crystal  space group  case  method  remark  result
Ga2ZnAg4Ca(10-10) surface  No. 166  6.4 Å film  HSE  -  calculated bandgap 0.00 eV
Y2Pd3RhGe4  P-4m2  neutral Pd vacancy (4-fold site), 40-atom cell  optB88-vdW  -  near-Fermi-level density of states (DOS, window half-width ≈ 0.4 eV) 0.517 states/eV per atom
YTaO4  Pmn21  (100) surface, 5.3 Å film  HSE  -  ionization energy 7.23 eV
NiMgO3  No. 62  -  r²SCAN  -  calculated bandgap 0.26 eV
InZnMg3  No. 12  -  GGA-PBEsol  -  B0 46 GPa
IrCr3  No. 71  -  r²SCAN  -  near-Fermi-level density of states (DOS, window half-width ≈ 0.4 eV) 1.046 states/eV per atom
Cu5Rh  No. 155  -  GGA-PBEsol  -  lowest zone-centre optic mode frequency (negative when imaginary) 105.7 cm-1
GaNb2C MAX phase(11-20) surface  No. 194  6.2 Å film  HSE  -  calculated bandgap 0.00 eV
Zr3CN  No. 160  neutral zirconium monovacancy (V_Zr) (next to 3 C and 3 N), 35-atom cell  r²SCAN  -  average outward breathing displacement of the defect's nearest neighbours 0.142 Å; maximum host-atom displacement 0.148 Å
Al10Cu2MoFeLa2  No. 5  -  WC  doubtful  maximum atom-resolved spin moment 0.877 Bohr magnetons
Ag8Ge  -  (100)-oriented film, about 9 Å thick, with Zn for the outermost Ag  GGA-PBEsol  doubtful  WF 4.11 eV
Ga3In5Se5S3  No. 156  mercury atom occupying a gallium lattice site (Hg_Ga) (site 2 of 3), 11.1% Hg  HSE06+D3(BJ)  -  calculated maximum gap around the Fermi energy 0.726 eV; calculated E_LUMO − E_HOMO 0.000 eV; maximum atom-resolved spin moment 0.088 Bohr magnetons
NiMn2Cr  No. 123  -  MEAM (force field)  -  stiffness matrix element C11 153.2 GPa; stiffness matrix element C12 167.5 GPa; stiffness matrix element C13 142.9 GPa; stiffness matrix element C33 177.5 GPa; stiffness matrix element C44 88.28 GPa
Zn2Pd4PtRuSc8  No. 12  -  GGA-PBEsol  -  B0 118 GPa
MgHgZn2Te4  I-4  Sb substituting for Hg, 1 in 4  TASK  -  calculated maximum gap around the Fermi energy 0.691 eV; calculated E_LUMO − E_HOMO 0.000 eV
Au3Mg5(100) surface  No. 140  10.6 Å film  DFT-LDA  -  WF 4.14 eV